Crystal, Symmetry, Method, Remark, Formation enthalpy [eV atom⁻¹]
Ni3Ag2AuIn6, "R-3, rhombohedral", PET-OMat-S (machine-learned potential), -, -0.07
Hf2Zr2C, "P-3m1, trigonal", mBEEF, -, -0.44
Sr2Y2AgAuSe6, "Amm2, orthorhombic", PET-OMAD-S (machine-learned potential), -, -1.51
ScZr2NbO8, "I-4, tetragonal", SevenNet-0+D3(BJ) (machine-learned potential), -, -3.23
TiNbP2, R3m, PBEsol, -, -1.10
ScPtPdIn, "F-43m, cubic", SCAN, -, -1.04
PbNbP2O8, "C2/m, monoclinic", r2SCAN, -, -2.35
CsVI3, "P6_3/mmc, hexagonal", SCAN+rVV10, not the ground state, -1.45
AsSe2S3F, P1, rVV10, -, -0.41
PbGe2S2Se, "Cmc2_1, orthorhombic", PET-MAD-S 1.6 (machine-learned potential), -, -0.34
Ag2CdSiSe3Te, "Cm, monoclinic", SevenNet-l3i5 (machine-learned potential), -, -0.32
InFBrI, "R3m, rhombohedral", BEEF-vdW, -, -1.17